Computed values

According to DFT (LDA), tetragonal LaPtGaN (P4/nmm, no. 129) has an E_f of -1.16 eV atom⁻¹.